* a-InGaO (In:Ga = 2:1), O atom (bonded to 1 In and 2 Ga; 2.79 Å from the defect) at interstitial H (charge -1; as a hydroxyl; nearest metals Ga at 2.4 Å, In at 2.7 Å, In at 2.8 Å, Ga at 2.8 Å and In at 3.0 Å): r²SCAN (remark: such values missed their lab check; a learned potential made the glass; it may ionize in a larger cell; metals trap two of the electrons, and in HSE06 such forms are almost never as stable as charge +1; the sign means little, as η is near 1) C_Q(¹⁷O) 4.38 MHz, electric-field-gradient (EFG) asymmetry η 0.90
* Mo (No. 229), (100) cleavage with Re replacing Mo atoms at the fracture plane, 2.52 Re per nm² or 1 per 4 primitive cells of the plane, neutral cell, cut between atomic planes 1.58 Å apart: RPBE on rescaled r²SCAN geometries (remark: the same calculation in r2SCAN missed its lab check; may be of another magnetic state) E_seg per Re atom (bulk → relaxed cleavage surface, negative values weaken cohesion) 0.07 eV, relative change in relaxed W_sep vs. the pure crystal 0.4 %
* gaseous SnH3(OiPr), name: trihydrido(isopropoxo)tin: binary-encounter-Bethe (BEB) theory on G0W0 levels//ωB97X-D3(BJ) (remark: not checked against measurements) total electron-impact ionization cross section Q_ion(10 eV) 0.00841 Å², total electron-impact ionization cross section Q_ion(12 eV) 0.345 Å², total electron-impact ionization cross section Q_ion(15 eV) 2.07 Å², total electron-impact ionization cross section Q_ion(20 eV) 5.78 Å², total electron-impact ionization cross section Q_ion(30 eV) 11.0 Å², total electron-impact ionization cross section Q_ion(50 eV) 15.0 Å²
* dimerized Ge(100)-(2×1) with one terminal Ge-F bond per dimer atom, etch step (*Ge)2GeF2 + HCl(g) → (*Ge)GeClF2 + *GeH (HCl breaking the Ge-Ge back bond; once the site has reacted with 1 F2), 1.28 nm² cell: HSE06-D3(BJ)//r²SCAN+rVV10 (remark: its k-points omit Γ, so the gap may be too wide) theoretical E_gap (thin slab, incl. surface states, before reaction) 1.75 eV, highest occupied level of the slab relative to the vacuum level before reaction -7.62 eV, pre-reaction lowest unoccupied energy level of the slab with respect to vacuum -5.87 eV, theoretical band gap of the thin slab at the transition state, including surface states 1.54 eV, theoretical band gap of the thin slab with adsorbed products, including surface states 1.80 eV